{"compound": "4H-SiC", "space_group": "P63mc", "system": "Ge on C's site, 4H polytype, hexagonal (h) C site, neutral", "method": "GGA-PBEsol", "smallest eigenvalue of the on-site force-constant matrix of Ge [eV/Å²]": 25.0, "intermediate principal on-site spring constant k_mid of germanium [eV/Å²]": 25.8, "on-site force constant of Ge along the stiffest direction [eV/Å²]": 25.8}
{"compound": "alpha-aluminium oxide", "space_group": "R-3c, #167", "system": "Pb-for-Al substitution, charge +1, atom: Al with 6 O at 1.84 to 2.02 Å, 2.9 Å from the defect", "method": "HSE06 ΔSCF on r2SCAN geometries", "remark": "such values missed their lab check, which had only other elements", "Al 2p core-level shift relative to the perfect crystal [eV]": 0.53}